DFT results

| Formula | Symmetry | Case | Method | Remark | Highest Γ-point phonon frequency [cm⁻¹] |
|---|---|---|---|---|---|
| Ti₃AuN | #221 | +3% biaxial strain in the (001) plane | HISS | doubtful: the cells may be in different spin or electronic states, so their differences needn't come from the stated change; without LO-TO splitting | 695 |
| TlSiS₃ | #162 | +0.5% biaxial strain in the (0001) plane | rVV10 | without LO-TO splitting | 488 |